Computed values

[HSE06-D3(BJ) on r²SCAN+rVV10 geometries] one N atom on suspended monolayer hexagonal BN with a single B vacancy, its 3 rim atoms substituted with O (remark: barely checked against measurements; bonds of the sheet break open; a lower state that displaces an atom of the sheet isn't counted): ΔE relative to ½ N2, deepest site = 4.45 eV, lowest-energy-site energy relative to adsorption on the pristine layer = -0.22 eV